First-principles data

| compound | system | functional | closest Al(ads)–Ru(surf) contact [angstrom] | shortest bond between an Al atom of the adsorbate and an Al atom of the surface [angstrom] | closest C(ads)–Ru(surf) contact [angstrom] | closest O(ads)–Al(surf) contact [angstrom] | closest O(ads)–Ru(surf) contact [angstrom] | longest Al-C bond length in the adsorbate [angstrom] |
|---|---|---|---|---|---|---|---|---|
| Al(C2H5)2(C5H7O2) at the Al/Ru-terminated RuAl (110) surface | acac: acetylacetonate | rev-vdW-DF2 | 2.55 | 2.73 | 2.11 | 1.95 | 2.21 | 2.23 |